DFT results

We ran HISS on F occupying the oxygen site in underdense a-InGaZnO4 (ρ = 5.24 g cm⁻³) (remark: a learned potential made the glass; not checked against measurements) and found that its standard deviation over sites of the Fermi level, counted upwards from the conduction band minimum, at which the ion takes two electrons and parts into a neutral O vacancy and a distant ion (charge +1) is 0.22 eV.